DFT results

an extra Co atom in amorphous Al2O3 (mean over cells' lowest sites) was studied in HSE06 on r²SCAN geometries (remark: not checked against measurements; a learned potential made the glass; an electronic state is unsure), where its (3+/2+) thermodynamic transition level above the valence band edge equals 0.29 eV.
Within G0W0 from r²SCAN + r²SCAN relaxation energies, a S_C center in carbon [Fd-3m] (remark: the host's gap may be too narrow; not converged with the cell's size; not checked against measurements) is found to have a (+/0) thermodynamic transition level above the valence band edge of 3.90 eV and a (0/-) thermodynamic transition level above the valence band edge of 5.43 eV.
A Ba_W center in 2H-tungsten diselenide was studied in DD-RSH-CAM, where its (-/2-) thermodynamic transition level above the valence band edge equals 1.05 eV and its (-/2-) thermodynamic transition level below the conduction band edge equals 0.46 eV.
A Pb_C center in 3C-silicon carbide was studied in r²SCAN with HSE06 band edges (remark: spin-orbit coupling matters here, and is left out; an unsure finite-size correction), where its (3+/2+) thermodynamic transition level above the valence band edge equals 0.48 eV and its (3+/2+) thermodynamic transition level below the conduction band edge equals 1.75 eV.
Within r2SCAN, interstitial Ru in amorphous GeSe2 (mean over cells' lowest sites) (remark: not checked against measurements; a learned potential made the glass; the guest binds to a flaw of the glass in some cells; an electronic state is unsure) is found to have a (+/0) thermodynamic transition level above the valence band edge of 0.25 eV and a (0/-) thermodynamic transition level above the valence band edge of 0.96 eV.
O on N's site next to a vacancy of N in β-Si3N4 [P63/m] (in its lowest form at each charge) was studied in DD-r²SCAN (remark: its two charges lie on unlike sites or axes; not checked against measurements), where its (0/-) thermodynamic transition level above the valence band edge equals 4.67 eV, its pressure coefficient of the (0/-1) charge transition level with respect to the valence band edge equals 5 meV/GPa and its pressure coefficient of EC − ε(0/-1) equals 9 meV/GPa.
Within r²SCAN+rVV10, S on Pt's site in free-standing monolayer 1T-PtS2 (remark: such values missed their lab check) is found to have a (0/-) thermodynamic transition level above the valence band edge of 2.35 eV, a (0/-) thermodynamic transition level below the conduction band edge of -0.29 eV and an ε(0/-1) − E_vac of -4.33 eV.
the Mo interstitial defect in hydrogenated a-C with 36 at.% H (mean over cells' lowest sites) was studied in r²SCAN+rVV10 on r²SCAN geometries (remark: not checked against measurements; the glass is a bond-switching model; an electronic state is unsure), where its (+/0) thermodynamic transition level above the valence band edge equals 0.01 eV.